First-principles data

AlIn2N3 in P-3m1 (biaxial ε∥ = +0.8%, (0001) plane) was studied in PBEsol, where its V/N equals 11.3 A^3/atom.

Pb3GeS3Se in Pmmm (on the lattice of SnPb3S3Se) was studied in HSE06, where its calculated lowest direct band-gap energy E_dir equals 0.556 eV.

Within r²SCAN, 9R-zinc sulfide is found to have a unit-cell edge length a of 3.808 Å, a unit-cell parameter c of 28.07 Å, a density ρ of 4.132 g/cc and a nearest-neighbor distance averaged over all atoms of 2.333 Å. In the lab, it shows a = 3.82, c = 28.08 Å (9R) and a density of 4.13 g/cm³ (matraite (3R), calculated from cell for pure ZnS, X-ray).

Within HSE06, GaInZnTe2S2 in P1 is found to have a V/N of 27.5 A^3/atom.

SnCo2Mn in Fm-3m was studied in LDA, where its calculated electronic band gap equals 0.00 eV.

Within r²SCAN, AgSn2Br5 in C2/c is found to have a density ρ of 5.028 g/cc, a nearest-neighbor distance averaged over all atoms of 2.760 Å, a unit-cell edge length a of 17.12 Å, a b lattice parameter of 6.964 Å, a unit-cell parameter c of 8.338 Å and a conventional unit cell angle β of 98.09 °.

AuCs2As in Cmcm (biaxial ε∥ = +0.75%, (001) plane) was studied in LDA (remark: doubtful: it relaxed to a cell whose proportions differ from the given one's by over 8%), where its V/N equals 32.2 A^3/atom.

Ruddlesden-Popper strontium orthotitanate (+0.75% shear deformation between [001] and [110]) was studied in rigid-ion Morse (force field), where its strain energy per atom equals 0.119 meV per atom and its shear component of the stress tensor equals 0.384 GPa.